Calculated properties

At the PBE level, TiGe2O6 (C2) shows a calculated energy gap of 4.00 eV. At the PW91 level, PbSnSTe (R3m, No. 160) (-1.2% biaxial strain in the (0001) plane) shows a calculated energy gap of 0.00 eV.